* AsCu$_{3}$Pd$_{4}$ (I4/mmm), neutral copper-site vacancy (V$_{\mathrm{Cu}}$) (next to 4 As, 2 Cu and 8 Pd), 32-atom supercell, elemental reference states: hybrid DFT (HSE06) (remark: doubtful: it includes the strain energy of another functional's geometry) formation energy 0.3 eV